Simulation summary

formula & method & remark & result \\
\hline
glassy SiBC (atomic ratio Si:B:C = 10:40:50, ρ = 2.527 g/cm³) & r2SCAN+rVV10 & a learned potential made the glass & Young's modulus 293 GPa; average nearest-neighbor bond length 1.663 angstrom; energy of formation 0.306 eV/atom; hydrostatic pressure P -0.72 GPa \\
glassy Hf0.78La0.12Lu0.1O1.89 & r2SCAN+rVV10 & a learned potential made the glass & mass density ρ_m 8.927 g/cm^3; Young's modulus 127 GPa; average number of nearest neighbors per cation 6.42; average nearest-neighbor bond length 2.175 angstrom; energy of formation -3.75 eV/atom \\
glassy S0.82Si0.18 & HSE06 hybrid DFT & a learned potential made the glass & calculated band gap excluding tail states 3.53 eV \\
glassy Si0.59Al0.29Y0.12O1.79 & r2SCAN meta-GGA & a learned potential made the glass & ΔE_f -3.06 eV/atom \\